Simulation summary

| formula | symmetry | system | theory | remark | result |
|---|---|---|---|---|---|
| BaZrPd2Sb2 | P-3m1 | - | WC | - | computed band gap 0.00 eV |
| HfPtSSe3 | Pm | - | r²SCAN+D3(BJ) | doubtful | mean electron effective mass 0.33 electron masses |
| PbSnS2 | Amm2 | same cell size and shape as PbSnSe2 | DFT (LDA) | - | mean electron effective mass 0.14 electron masses |
| C4H4I2ZnN2 | Imma | at 6 GPa | r²SCAN+D3(BJ) | - | mean electron effective mass 0.89 electron masses |